Simulation summary

CuAu-I AlGaAs2, platinum at an interstitial site, alloy with an ordered atomic arrangement by HSE06 hybrid DFT (remark: a lower state may be missing; a further charge may be stable; this method missed its lab check) → maximum stable charge state, q_max 1 e, lowest stable charge state 0.00 e